the gas-phase dissociative electron attachment e⁻ + GaMe(SH) → Ga(SH) + CH3⁻ was studied in PBE0-D3(BJ)//ωB97X-D3(BJ) (remark: not checked against measurements), where its 0 K thermochemical limit for the reaction equals 1.27 eV.
the gas-phase electron-impact dissociative ionization e + BHBr → BH⁺ + Br + 2e was studied in r2SCAN-D4//ωB97X-D3(BJ) (remark: not checked against measurements), where its 0 K thermochemical limit for the reaction equals 13.57 eV.
Within ωB97M-V//ωB97X-D3(BJ), the polar dissociation of an isolated WO3 molecule to WO2⁺ and O⁻ by electron impact (remark: not checked against measurements) is found to have a 0 K thermochemical limit for the reaction of 13.37 eV.
the gas-phase ion-pair formation e⁻ + SiH2(nPr) → SiH(nPr)⁺ + H⁻ + e⁻ was studied in B2GP-PLYP-D3(BJ)//ωB97X-D3(BJ) (remark: not checked against measurements), where its 0 K thermochemical limit for the reaction equals 10.13 eV.
Within B2GP-PLYP-D3(BJ)//ωB97X-D3(BJ), the gas-phase dissociative electron attachment e⁻ + GeH(CF3) → Ge(CF3)⁻ + H (remark: not checked against measurements) is found to have a 0 K thermochemical limit for the reaction of 1.12 eV.
dissociative electron capture by gaseous GeH2I to give GeHI + H⁻ was studied in r2SCAN-D4//ωB97X-D3(BJ) (remark: not checked against measurements), where its 0 K thermochemical limit for the reaction equals 1.38 eV.
Within B2GP-PLYP-D3(BJ)//ωB97X-D3(BJ), the gas-phase dissociative ionization e⁻ + IrOF2 → IrF2⁺ + O + 2 e⁻ (remark: not checked against measurements) is found to have a 0 K thermochemical limit for the reaction of 14.98 eV.
Within CCSD(T)//ωB97X-D3(BJ), the gas-phase dissociative electron attachment e⁻ + SnO → Sn + O⁻ (remark: not checked against measurements; an atom's spin-orbit lowering may be too small) is found to have a 0 K thermochemical limit for the reaction of 4.09 eV.
Within CCSD(T)//ωB97X-D3(BJ), the gas-phase dissociative electron attachment e⁻ + IrS → Ir⁻ + S (remark: not checked against measurements; some of this molecule's thresholds have a large triples correction) is found to have a 0 K thermochemical limit for the reaction of 2.56 eV.
the gas-phase dissociative electron attachment e⁻ + Bi(NMe2)2 → Bi(NMe2) + NMe2⁻ was studied in r2SCAN-D4//ωB97X-D3(BJ) (remark: not checked against measurements; a ground state's spin is unsure), where its 0 K thermochemical limit for the reaction equals 0.88 eV.
Within B2GP-PLYP-D3(BJ)//ωB97X-D3(BJ), the gas-phase electron-impact dissociative ionization e + TaCl4Br → TaCl4⁺ + Br + 2e (remark: not checked against measurements) is found to have a 0 K thermochemical limit for the reaction of 10.13 eV.
the gas-phase dissociative electron attachment e⁻ + MoCpH2 → MoH2 + Cp⁻ was studied in CCSD(T)//ωB97X-D3(BJ) (remark: not checked against measurements), where its 0 K thermochemical limit for the reaction equals 1.78 eV.
Within PBE0-D3(BJ)//ωB97X-D3(BJ), the gas-phase dissociative ionization e⁻ + HfPhCl3 → HfPhCl2 + Cl⁺ + 2 e⁻ (remark: not checked against measurements) is found to have a 0 K thermochemical limit for the reaction of 18.31 eV.
the gas-phase electron-impact dissociative ionization Sr(allyl) + e⁻ → Sr⁺ + allyl + 2e⁻ was studied in PBE0-D3(BJ)//ωB97X-D3(BJ) (remark: not checked against measurements), where its 0 K thermochemical limit for the reaction equals 7.25 eV.
Within ωB97M-V//ωB97X-D3(BJ), the gas-phase dissociative electron attachment e⁻ + CuH(acac) → Cu(acac) + H⁻ (acac: acetylacetonato) (remark: not checked against measurements) is found to have a 0 K thermochemical limit for the reaction of 1.11 eV.
Within CCSD(T)//ωB97X-D3(BJ), electron ionization of gaseous SiF(OH)3 with neutral loss of SiF(OH)2 to leave OH⁺ and 2 free electrons (remark: not checked against measurements) is found to have a 0 K thermochemical limit for the reaction of 18.87 eV.
the gas-phase dissociative electron attachment e⁻ + SnMe3(dmae) → SnMe3 + dmae⁻ (dmae: 2-dimethylaminoethoxo) was studied in B2GP-PLYP-D3(BJ)//ωB97X-D3(BJ) (remark: not checked against measurements), where its 0 K thermochemical limit for the reaction equals 1.91 eV.
Within CCSD(T)//ωB97X-D3(BJ), the gas-phase dissociative electron attachment e⁻ + SiMe2(OH)2 → SiMe(OH)2⁻ + CH3 (remark: not checked against measurements) is found to have a 0 K thermochemical limit for the reaction of 2.96 eV.
Within B2GP-PLYP-D3(BJ)//ωB97X-D3(BJ), the gas-phase dissociative ionization e⁻ + AlMe2(GeH3) → AlMe2⁺ + GeH3 + 2 e⁻ (remark: not checked against measurements) is found to have a 0 K thermochemical limit for the reaction of 9.10 eV.
the gas-phase dissociative ionization e⁻ + Sn(OH)3 → Sn(OH)2 + OH⁺ + 2 e⁻ was studied in B2GP-PLYP-D3(BJ)//ωB97X-D3(BJ) (remark: not checked against measurements), where its 0 K thermochemical limit for the reaction equals 14.63 eV.
the polar dissociation of an isolated BCl3(AsH3) molecule to BCl2(AsH3)⁺ and Cl⁻ by electron impact was studied in r2SCAN-D4//ωB97X-D3(BJ) (remark: not checked against measurements), where its 0 K thermochemical limit for the reaction equals 7.01 eV.
the gas-phase dissociative electron attachment e⁻ + GeH2(NMe3) → GeH(NMe3) + H⁻ was studied in B2GP-PLYP-D3(BJ)//ωB97X-D3(BJ) (remark: not checked against measurements), where its 0 K thermochemical limit for the reaction equals 2.44 eV.
the gas-phase dissociative ionization e⁻ + SbH2(NMe2) → SbH(NMe2) + H⁺ + 2 e⁻ was studied in r2SCAN-D4//ωB97X-D3(BJ) (remark: not checked against measurements), where its 0 K thermochemical limit for the reaction equals 16.14 eV.
Within r2SCAN-D4//ωB97X-D3(BJ), ion-pair production in the gas phase (e + Ni(C2H4)(CO)3 → C2H4⁺ + Ni(CO)3⁻ + e) (remark: not checked against measurements) is found to have a 0 K thermochemical limit for the reaction of 9.58 eV.
dissociative electron capture by gaseous SiCl(SH) to give Si(SH) + Cl⁻ was studied in r2SCAN-D4//ωB97X-D3(BJ) (remark: not checked against measurements), where its 0 K thermochemical limit for the reaction equals 0.73 eV.
the gas-phase dissociative electron attachment e⁻ + WCl5(NEtMe) → WCl4(NEtMe)⁻ + Cl was studied in B2GP-PLYP-D3(BJ)//ωB97X-D3(BJ) (remark: not checked against measurements), where its 0 K thermochemical limit for the reaction equals -0.21 eV.
Within r2SCAN-D4//ωB97X-D3(BJ), the gas-phase dissociative ionization e⁻ + AlCl(OiPr) → Al(OiPr)⁺ + Cl + 2 e⁻ (remark: not checked against measurements) is found to have a 0 K thermochemical limit for the reaction of 11.59 eV.
Within CCSD(T)//ωB97X-D3(BJ), the gas-phase dissociative ionization e⁻ + Bi(OtBu) → Bi + OtBu⁺ (rearranged) + 2 e⁻ (remark: not checked against measurements) is found to have a 0 K thermochemical limit for the reaction of 8.19 eV.
Within CCSD(T)//ωB97X-D3(BJ), the gas-phase dissociative ionization e⁻ + RhF(NH2) → Rh(NH2)⁺ + F + 2 e⁻ (remark: not checked against measurements; a ground state's spin is unsure) is found to have a 0 K thermochemical limit for the reaction of 11.79 eV.
Within CCSD(T)//ωB97X-D3(BJ), the gas-phase dissociative ionization e⁻ + RhF2(NH2) → RhF(NH2) + F⁺ + 2 e⁻ (remark: not checked against measurements; a ground state's spin is unsure) is found to have a 0 K thermochemical limit for the reaction of 20.84 eV.
Within PBE0-D3(BJ)//ωB97X-D3(BJ), the gas-phase dissociative electron attachment e⁻ + Nb(NMe2)5 → Nb(NMe2)4 + NMe2⁻ (remark: not checked against measurements) is found to have a 0 K thermochemical limit for the reaction of 1.58 eV.
the gas-phase electron-impact dissociative ionization e + HO2 → O2⁺ + H + 2e (parent molecule: hydroperoxyl radical) was studied in ωB97M-V//ωB97X-D3(BJ) (remark: not checked against measurements), where its 0 K thermochemical limit for the reaction equals 14.29 eV.